ordered Ge<sub>1.5</sub>Si<sub>2.5</sub>C<sub>3</sub> (space group P1, no. 1) | mBEEF | electronic density of states near the Fermi level (within about 0.4 eV) 0.102 states/eV per atom
Mo1 Nb1 S8 Zr2 (space group Imm2, no. 44), neutral point defect Va<sub>S</sub> (site 1 of 4), 24-atom cell, chemical potentials of the pure elements | rVV10 | formation energy E<sub>f</sub> 2.81 eV
Hf6Sn2Ge, (10-10) film, about 13 Å thick (on the ordered crystal's own axes), with Pb for the outermost Sn | HSE06 hybrid DFT | electronic density of states near the Fermi level (within about 0.2 eV) 0.512 states/eV per atom
ordered In<sub>0.25</sub>Ga<sub>0.75</sub>As (space group Pm, no. 6), neutral point defect Va<sub>As</sub> (site 3 of 4), 32 atoms/cell | HSE06 hybrid DFT | calculated largest energy gap near the Fermi level 0.243 eV | calculated HOMO-LUMO energy gap ΔE<sub>HL</sub> 0.000 eV; vs measured: In0.25Ga0.75As (alloy, F-43m): band gap = 1.18 eV (film, strained on GaAs, optical measurement)
In4 Pd1 Y5 (space group P4/mmm, no. 123), (1 0 1)-oriented surface, 10.3 Å thick film | HSE06 hybrid DFT | work function φ 3.51 eV
BaAg2SnS3Se (space group P1), Hg substituting for Ag (site 2 of 2), 1 in 8 | HSE06 hybrid DFT | calculated largest energy gap near the Fermi level 0.791 eV | calculated HOMO-LUMO energy gap ΔE<sub>HL</sub> 0.000 eV
MgZn7S7Se (space group P3m1), neutral S vacancy (site 7 of 7), 48-atom cell, from the pure elements | r2SCAN meta-GGA | formation energy E<sub>f</sub> 4.25 eV
Sr2AuCu3As4 (space group P-4m2), Al substituting for As (site 1 of 3), 1 in 16 | HISS | electronic density of states near the Fermi level (within about 0.4 eV) 0.256 states/eV per atom
Bi1 Ge1 Sc1 Te4 (space group R3m, no. 160) | GW (G0W0 from r2SCAN) | calculated lowest direct band-gap energy E<sub>dir</sub> 1.177 eV
As3 In5 Sn1 Te1 (space group P1, no. 1) | r2SCAN meta-GGA | formation energy per atom -0.31 eV/atom
V2Pt2SSe7 (space group Pm), Te substituting for Se (site 2 of 7), 1 in 14 | r2SCAN+D3(BJ) (remark: doubtful: the average over energy may be far from the value at the Fermi level itself, and can even change the other way) | electronic density of states near the Fermi level (within about 0.4 eV) 0.271 states/eV per atom
Ca2ZrO4 (space group Pbam), (100) surface, 11.4 Å film | r2SCAN+D3(BJ)-ATM | surface energy σ 1.66 J m-2
Ga2 N1 Ti6 (space group P4/mmm, no. 123) | v2-sregTM | electronic density of states near the Fermi level (within about 0.4 eV) 1.053 states/eV per atom
ordered Hf<sub>1.5</sub>Zr<sub>1.5</sub>NbN<sub>4</sub> (space group C2/m, no. 12) | r2SCAN meta-GGA | electronic density of states near the Fermi level (within about 0.4 eV) 0.314 states/eV per atom
Hg4 O8 Sr1 Zn3 (space group R-3m, no. 166) | DFT (PBEsol) | average volume per atom 14.7 Å^3/atom
MnCo4Ga5 (space group P4/mmm), (110) surface, 4.0 Å film | r2SCAN meta-GGA | total magnetic moment per atom 1.00 μB per atom